When the reaction [C3H8Si]H* + RuO4 → [C3H8Si]ORuO2(OH)* at a full inhibitor layer of (dimethylamino)trimethylsilane (bound by SiMe3(NMe2) + H* → SiC3H9* + C2H7N; 0.7 per nm²) on methylated amorphous SiO2 (a model of SiOCH), with 2.8 Si-CH3 and 1.4 OH per nm² (1.45 nm² cell, gas at 10 Pa) is calculated with transition-state theory on r2SCAN+rVV10 (remark: not checked against measurements; an unconfirmed saddle; one patch of a glass that a learned potential made; the slab may have a lower form; with estimated vibrations), the Arrhenius activation energy referenced to the adsorbed state at 250 °C is 1.24 eV, the log10 of the prefactor of the reaction from the adsorbed state in s⁻¹ at 250 °C is 11.7, the log10 of the rate constant from the adsorbed state in s⁻¹ at 250 °C is -0.2, the log10 of the rate constant of the reverse reaction in s⁻¹ at 250 °C is -1.1 and the log10 of the forward turnover frequency in s⁻¹ at 250 °C, neglecting the reverse reaction is -6.7.